First-principles data

At the r2SCAN level, Ti3Mo3Sb2 in R32, No. 155 shows a distance between the nearest titanium and molybdenum atoms of 2.55 Å and a distance between the nearest titanium and antimony atoms of 2.83 Å.
At the r2SCAN level, Sc4PdGa3 in P4/mmm, No. 123 shows a distance between the nearest scandium and palladium atoms of 2.85 Å and a distance between the nearest scandium and gallium atoms of 2.89 Å.
At the r2SCAN+rVV10 level, PbPdCl4 in I-4m2, No. 119 shows a distance between the nearest palladium and chlorine atoms of 2.31 Å and a distance between the nearest lead and chlorine atoms of 3.00 Å.
At the r2SCAN level, La3Ce2NpN6 in C2/m shows a distance between the nearest neptunium and nitrogen atoms of 2.43 Å, a distance between the nearest cerium and nitrogen atoms of 2.52 Å and a distance between the nearest lanthanum and nitrogen atoms of 2.63 Å.